Computed values

1. SeS7 (P-1): diffusion Monte Carlo on cohesion (with LDA's fixed nodes, against r2SCAN+rVV10) DMC correction to E_coh -0.17 eV/atom
2. antiperovskite Mg3SbN: diffusion Monte Carlo on cohesion (with LDA's fixed nodes, against r2SCAN) DMC correction to E_coh -0.13 eV/atom
3. Mg2Si2As3P (C2): diffusion Monte Carlo on cohesion (with LDA's fixed nodes, against r2SCAN) DMC correction to E_coh -0.05 eV/atom
4. stibioclaudetite (SbAsO3) (P21/c): diffusion Monte Carlo on cohesion (with LDA's fixed nodes, against r2SCAN+rVV10) DMC correction to E_coh -0.19 eV/atom
5. KLiSe (P4/nmm): diffusion Monte Carlo on cohesion (with LDA's fixed nodes, against r2SCAN+rVV10) DMC correction to E_coh -0.01 eV/atom
6. Ca3Al2O6 (I4/mmm): diffusion Monte Carlo on cohesion (with LDA's fixed nodes, against r2SCAN) DMC correction to E_coh -0.09 eV/atom
7. Zr2Se3S3 (Pm): diffusion Monte Carlo on cohesion (with LDA's fixed nodes, against r2SCAN+rVV10) DMC correction to E_coh -0.13 eV/atom
8. 2H-AlN: diffusion Monte Carlo on cohesion (with LDA's fixed nodes, against r2SCAN) DMC correction to E_coh -0.01 eV/atom
9. ZrNF (P21/c): diffusion Monte Carlo on cohesion (with LDA's fixed nodes, against r2SCAN) DMC correction to E_coh 0.11 eV/atom
10. Ba3P2O6 (P-1): diffusion Monte Carlo on cohesion (with LDA's fixed nodes, against r2SCAN) DMC correction to E_coh -0.07 eV/atom
11. CsAsCl4 (Pbcm): diffusion Monte Carlo on cohesion (with LDA's fixed nodes, against r2SCAN) DMC correction to E_coh 0.03 eV/atom
12. LiSbTeO6 (P-31c): diffusion Monte Carlo on cohesion (with LDA's fixed nodes, against r2SCAN) DMC correction to E_coh -0.10 eV/atom
13. Na2BSO4F3 (P-1): diffusion Monte Carlo on cohesion (with LDA's fixed nodes, against r2SCAN) DMC correction to E_coh -0.03 eV/atom
14. delta′-SrSiO3 (P21/c): diffusion Monte Carlo on cohesion (with LDA's fixed nodes, against r2SCAN) DMC correction to E_coh -0.03 eV/atom
15. SbAsTe3 (C2/m): diffusion Monte Carlo on cohesion (with LDA's fixed nodes, against r2SCAN+rVV10) DMC correction to E_coh -0.15 eV/atom
16. AlSe (R3m): diffusion Monte Carlo on cohesion (with LDA's fixed nodes, against r2SCAN+rVV10) DMC correction to E_coh -0.12 eV/atom